TaWSe4, isolated sheet by DFT (PBEsol) → density of states within about 0.2 eV of the Fermi level 0.538 states/eV per atom
Ir3Al in Pm-3m, no. 221, using the Ir3In cell parameters by DFT (r2SCAN) → density of states within about 0.2 eV of the Fermi level 1.112 states/eV per atom, mean Fermi velocity 3.119 10⁵ m/s
Ni2Ge (dinickel germanide) in P63/mmc, no. 194 by PW91 → density of states within about 0.2 eV of the Fermi level 0.609 states/eV per atom
LiO (dilithium peroxide) in P42/mmc, no. 131 by DFT (PBE) → density of states within about 0.2 eV of the Fermi level 0.442 states/eV per atom